Task: estimate the mBEEF result for As at the Se position (site 2 of 3) in La3CuSiSe7 [P6_3, no. 173] (substitution level 1/14) (remark: doubtful: it includes the strain energy of another functional's geometry).
Answer: substitution energy E_sub 2.36 eV